monoclinic WTaS2Se2 (Cm, no. 8), sheet, 1 ML
functional: r²SCAN+SOC
DOS within ~0.2 eV of EF: 0.406 states/eV per atom

(11-20) trigonal Sn6CuAu5 surface (P-31m, no. 162), t_film = 11.2 Å
functional: optPBE-vdW
DOS within ~0.2 eV of EF: 0.456 states/eV per atom

(110) orthorhombic CuSc2S surface (Cmcm, no. 63), t_film = 10.5 Å
functional: hybrid DFT (HSE06)
DOS within ~0.2 eV of EF: 0.479 states/eV per atom

(10-11) trigonal ZnMn2O6 surface (P-31m, no. 162), t_film = 11.9 Å
functional: vdW-DF-cx
DOS within ~0.2 eV of EF: 0.345 states/eV per atom
degree of spin polarisation around EF: 99.50 %
maximum atom-resolved spin moment: 2.242 μ_B

(311) L12 Cu3Pd surface (Pm-3m, no. 221), t_film = 4.4 Å
functional: HISS
remark: doubtful
DOS within ~0.2 eV of EF: 0.177 states/eV per atom

(11-20) rhombohedral NiCo3Ir surface (R3m, no. 160), t_film = 6.4 Å
functional: BEEF-vdW
DOS within ~0.2 eV of EF: 1.277 states/eV per atom
degree of spin polarisation around EF: -40.43 %
maximum atom-resolved spin moment: 1.871 μ_B

Rh3Ta, (0001) film, ~11 Å thick, outermost Rh replaced by Ni
functional: HSE12s
DOS within ~0.2 eV of EF: 0.406 states/eV per atom

Nb5Cu (P4/mmm), (110) surface, 7.0 Å film
functional: r²SCAN+SOC
DOS within ~0.2 eV of EF: 1.134 states/eV per atom

(11-20) trigonal Ti2HfC2N surface (P3m1, no. 156), t_film = 7.8 Å
functional: DFT (r2SCAN)
DOS within ~0.2 eV of EF: 0.270 states/eV per atom

(101) tetragonal ZnNi2Y3 surface (P4/mmm, no. 123), t_film = 12.9 Å
functional: MS0
DOS within ~0.2 eV of EF: 0.694 states/eV per atom

(110) tetragonal PdNbZr2 surface (P4/mmm, no. 123), t_film = 7.1 Å
functional: DFT (r2SCAN)
DOS within ~0.2 eV of EF: 1.511 states/eV per atom

(10-10) trigonal In2AuPd surface (P-3m1, no. 164), t_film = 7.3 Å
functional: BLYP
DOS within ~0.2 eV of EF: 0.449 states/eV per atom

orthorhombic MoV5 (Cmmm, no. 65)
functional: r²SCAN-L
DOS within ~0.2 eV of EF: 1.445 states/eV per atom

Ni2AuZn (Pmmn), (100) surface, 6.4 Å film
functional: DFT (PBEsol)
DOS within ~0.2 eV of EF: 1.253 states/eV per atom

(100) tetragonal Al2AuBaGe surface (I4mm, no. 107), t_film = 6.6 Å
functional: DFT (PBEsol)
DOS within ~0.2 eV of EF: 0.435 states/eV per atom

(10-10) trigonal Bi2NiAu surface (P-3m1, no. 164), t_film = 7.5 Å
functional: hybrid DFT (HSE06)
DOS within ~0.2 eV of EF: 0.355 states/eV per atom